orthorhombic Al5As4Sb (space group Imm2, #44) | r2SCAN50 | calculated band gap: 3.56 eV
Sr2CdAl7 (space group P-4m2) | DFT-PBEsol | volume: 22.1 Å³/atom
rhombohedral CoTiCl6 (space group R-3, #148) | DFT-HSE06 (remark: doubtful: two programs disagree under PBEsol) | extinction coefficient at 589 nm: 0.000
rhombohedral CoNbO3 (space group R-3, #148) | DFT-PBEsol (remark: not the ground state) | magnetic moment: 0.40 μB/atom
Ga8P4As3Sb (space group P3m1) | DFT (LDA) | formation energy: -0.29 eV/atom
tetragonal Rh8CuNi (space group P4/mmm, #123), external pressure of 16 GPa | DFT-r2SCAN | volume: 12.6 Å³/atom
monoclinic C2H12F6N6Ti (space group C2/m, #12), external pressure of 4 GPa | vdW-DF-cx | calculated smallest direct gap: 2.487 eV
cubic MnTcF6 (space group Fm-3m, #225), FM spin arrangement | PBEsol+U | largest spin moment on one atom: 4.224 μB